Calculated properties

[hybrid DFT (HSE06)] A-type La2O3, Co_La defect, net spin 3 μB at charge -1 and 2 μB at charge -2, in a metastable form at charge -1 (remark: it has rearranged away from the named sites; such values missed their lab check): relaxation energy in charge state -1, from the equilibrium geometry of charge state -2 = 1.16 eV, Huang-Rhys parameter for charge state -1, from the relaxed geometry of charge state -2 = 36, energy of the effective phonon mode at charge -1, 1D configuration coordinate for the -1/-2 transition = 27 meV, relaxation energy in charge state -2, from the equilibrium geometry of charge state -1 = 1.12 eV, Huang-Rhys parameter for charge state -2, from the relaxed geometry of charge state -1 = 36, energy of the effective phonon mode at charge -2, 1D configuration coordinate for the -1/-2 transition = 26 meV